Calculated properties

Formula, Case, Functional, Remark, Quadrupole coupling C_Q of ⁶⁷Zn [MHz], Field-gradient asymmetry η
amorphous In-Ga-Zn oxide (In:Ga:Zn = 1:3:2), "Zn atom (neighbours O at 1.93, 2.04 and 2.08 Å; H at 1.58 Å; nearest metal Ga at 2.92 Å; 1.58 Å from the defect) at an O vacancy holding one H (charge -1; as H on metal; the missing O was bonded to 2 Ga and 1 Zn; nearest metals Zn at 1.9 Å, Ga at 2.0 Å, Ga at 2.7 Å, Ga at 3.2 Å and In at 3.4 Å)", HSE06 on r2SCAN geometries, "such values missed their lab check; a learned potential made the glass; metals trap two of the electrons, and in HSE06 such forms are almost never as stable as charge +1", 27.4, 0.79